Compound  Symmetry  Theory  Result
tetragonal hafnium zirconium oxide (Hf₃ZrO₈)  P4̄2m, No. 111  DFT-PBEsol  V/N 10.9 Å^3/atom
cubic Ni-Ti compound NiTi₂  Fm3̄m, No. 225  DFT-PBEsol  electronic density of states near the Fermi level (within about 0.4 eV) 1.573 states/eV per atom